Computed values

With PBEsol, we obtain for Ta$_2$NbZrSi$_4$ (Pmmm) a heat of formation of -0.4 eV/atom.
Calculations on YScB2N4 (Cm) with LDA yield a heat of formation of -1.3 eV/atom.
With PET-OMAD-S (machine-learned potential), we obtain for GaTlSeTe (Fmmm) (+1.6% [100] uniaxial strain) an E$_{strain}$ of 1.391 meV atom⁻¹ and a uniaxial stress σ (positive in tension) of 1.021 GPa.
Calculations on CdNaP (P6$_3$mc) with LDA (remark: without LO-TO splitting) yield an ω$_{max}$(Γ) of 292 1/cm.
With PBE0@PBE, we obtain for Zn$_2$Mg$_2$SSe$_3$ (P3m1) (+0.5% (0001) biaxial strain) a theoretical minimum direct energy gap of 3.639 eV.
With PBE, we obtain for Sn$_6$Co$_6$Lu (P6/mmm) a net magnetic moment μ of 0.0 μB per atom.
With GFN1-xTB (tight binding), we obtain for NbS$_2$ (R3m) (at 8 GPa) an atomic volume of 14 Å^3/atom.
With PBE, we obtain for MgS (P3m1) ((0001) biaxial strain, ε$_∥$ = +2%, ε$_⊥$ = 0) an ε$_s$ of 7. In experiments on unstrained MgS (rock salt, Fm-3m), the static permittivity is 11.
Calculations on Ga4N2PAs (P3m1) (+0.75% uniaxial strain along [0001]) with LDA yield a theoretical band-gap energy of 0.0 eV.
With PBE, we obtain for AlTi$_4$SiC$_2$ (Pm) (at 15 GPa) a density of electronic states g(E) within roughly 0.2 eV on either side of the Fermi level of 0.394 states/eV per atom.
With r2SCAN, we obtain for PbCaTi2O6 (P4/mmm) (remark: doubtful: it includes the strain energy of another functional's geometry) a heat of formation of -3.0 eV/atom.
With EAM (force field), we obtain for NiPtCo$_6$ (P$\bar{6}$m2) an atomic volume of 11 Å^3/atom.